Computed values

1. In₅Ir₃La₂ [Cmc2₁]: r2SCAN ωp 2.66 eV, r.m.s. Fermi speed 3.33 ×10⁵ m/s, product of electrical resistivity ρ and carrier mean free path λ 25.0 ×10⁻¹⁶ Ω m², lowest Drude plasma frequency 1.40 eV, highest plasma frequency ωp in any direction 3.94 eV, ρ0λ along the best axis 12.3 ×10⁻¹⁶ Ω m²
2. Al₄Ni₅V [P4/mmm]: r2SCAN ωp 4.78 eV, r.m.s. Fermi speed 4.48 ×10⁵ m/s, product of electrical resistivity ρ and carrier mean free path λ 10.5 ×10⁻¹⁶ Ω m², lowest Drude plasma frequency 3.83 eV, highest plasma frequency ωp in any direction 5.19 eV, ρ0λ along the best axis 8.94 ×10⁻¹⁶ Ω m²